First-principles data

Q: What does r²SCAN on HSE06 geometries give for Mn on In's site in bixbyite In2O3 (space group Ia-3) (charge +1, spin 3/2, on the In site with 6 O at a mean 2.18 Å, about S6 symmetry, nucleus: In with 6 O at 2.12 to 2.28 Å, 3.31 Å from the atom with the most spin, mean of 6 alike) (remark: the isotropic part lacks core polarization)?
A: The isotropic part of the ¹¹⁵In hyperfine interaction is 37.1 MHz and the axial component of the ¹¹⁵In hyperfine tensor, (A∥ − a_iso)/2 is 1.58 MHz.